Ca2ScBiO6 [P2_1/c, #14] was studied in DFT (r2SCAN), where its unit-cell edge length a equals 5.570 Å, its unit cell dimension b equals 5.769 Å and its c lattice constant equals 9.739 Å.